Calculated properties

Hf₀.₇₅Zr₀.₂₅O₂, polar orthorhombic Pca21 structure, O sublattice 1.56% vacant with no charge compensation (stress-free, one Hf₂₄Zr₈O₆₃ SQS, most favourable unconstrained ferroelectric reversal path identified in a cell of 32 f.u.) was studied in r2SCAN+rVV10, where its V/N_cation at the transition state equals 32.90 Å³ and its calculated E_gap (at the transition state) equals 2.0 eV.
Within ωB97M-V/SMD//B3LYP-D4, the aqueous cleavage of the Si-Si bond of Si(GeH3)2(OH)-SiH3 (a cluster model of SiGe) by water (3 further explicit waters, in pure water, an alternative to the lowest path found, associative path) (remark: this method missed its lab check) is found to have a Gibbs free energy barrier at 25 °C (largest rise from the reactants or any preceding minimum) of 110.3 kJ mol⁻¹.
SiCl4 adsorbed on bare tetragonal SrTiO3(001), TiO2-ended (coverage 0.83 per nm², reacted: split into SiCl2 (on O and Ti) and 2 × Cl (on Ti), 2 Si-Cl bonds opened) was studied in ωB97M-V//r2SCAN+rVV10 (remark: not checked against measurements; the real surface's reconstruction is left out; other products may be lower), where its E_ads for reactive adsorption from the gas phase (negative if exothermic) equals -3.54 eV.
Within r2SCAN+rVV10, a freestanding AlN thin film with (110) surfaces and 6 cation layers derived from the Fm-3m rocksalt structure (uncovered surfaces) (remark: this method missed its lab check) is found to have an interlayer relaxation between cation layers 1 and 2 relative to the bulk (numbered from the surface, averaged over both faces) of -16.6 %, an interlayer relaxation between cation layers 2 and 3 relative to the bulk (numbered from the surface, averaged over both faces) of 10.8 % and an interlayer relaxation between cation layers 3 and 4 relative to the bulk (numbered from the surface, averaged over both faces) of -7.2 %.
the CCHCH₂CCCH₂CH₂CO + O → CCHCHCCCH₂CH₂CO + OH reaction with all species adsorbed on Ru(0001) was studied in harmonic transition-state theory on RPBE//rev-vdW-DF2, where its log10 of the forward reaction rate per site in s⁻¹ at unit coverages and 200 °C equals -1.3, its log10 of the forward reaction rate per site in s⁻¹ at unit coverages and 300 °C equals 1.2, its log10 of the forward reaction rate per site in s⁻¹ at unit coverages and 400 °C equals 3.1 and its 300 °C reverse rate constant per site at unit coverages, log10(k/s⁻¹) equals 5.0.
an O monomer on Ta(110) was studied in r2SCAN+rVV10, where its shortest interatomic distance to Ta at the top of the lowest hopping barrier equals 1.94 Å, its vertical distance above the clean surface's outermost atom at the saddle of the minimum-barrier hop equals 1.29 Å, its Bader charge at the transition state for the most favourable hop equals -1.21 e and its magnitude of the adatom's Hirshfeld spin moment at the transition state of the lowest-barrier hop equals 0.00 μB.
Interstitial H next to interstitial N in monoclinic HfO2 (P21/c) (charge -1, spin 1/2, about C1 symmetry, nucleus: N with 1 H at 1.01 Å and 3 Hf at 2.21 to 2.32 Å, part of the defect and with the most spin) was studied in r2SCAN on HSE06 geometries (remark: this charge is never the stable one), where its spin-up minus spin-down electron count in the atom's Voronoi cell equals 0.546 electrons.
Within rev-vdW-DF2, RuF₃ on the Ru/Si-terminated CsCl-type RuSi(110) surface is found to have a ZPE change on adsorption of 0.06 eV, a net charge of the adsorbed species by Bader analysis of -1.25 e, a ΔΦ_ads at an area of 0.97 nm² per adsorbate of 1.11 eV and a highest harmonic vibrational frequency of the adsorbate of 611 cm-1.
RuCp2 adsorbed on a free monolayer of MoS2 (coverage 0.72 per nm², intact) was studied in HSE06-D3//r2SCAN+rVV10 (remark: not checked against measurements), where its adsorption energy (negative if bound) equals -0.63 eV.
the reaction Ti(N(CH3)2)N* → TiN* + N(CH3)2* on N/Ti-terminated TiN(100) was studied in r2SCAN+rVV10//rev-vdW-DF2 (remark: this method puts whole depositions too far uphill), where its reaction energy with each species adsorbed separately equals 1.41 eV.
Within LC-ωPBE-D3(BJ)/SMD//B3LYP-D4, the aqueous oxidation of the Si-Si bond of Si(OH)2F-SiH3 (a cluster model of silicon) by H2O2 (3 further explicit waters, etchant at 1 mol/L, multistep oxidation) (remark: this method missed its lab check; in ωB97M-V/SMD it lies below a neighboring minimum, so is no barrier from that side) is found to have a ΔG_TS1 referenced to the separate reactants (Si–O bond making and H transfer, T = 25 °C) of 47.1 kJ mol⁻¹.
Within ωB97M-V/SMD//B3LYP-D4, the aqueous reaction HF + GeH2F(GeH3) → GeH2F2 + GeH4 (undissociated molecules at 1 mol/L in pure water, no explicit solvent) (remark: checked against only a few measurements; the continuum hydrates HF too weakly) is found to have a reaction free energy at 25 °C of -40.3 kJ mol⁻¹ and a change in electronic energy on reaction of -33.7 kJ mol⁻¹.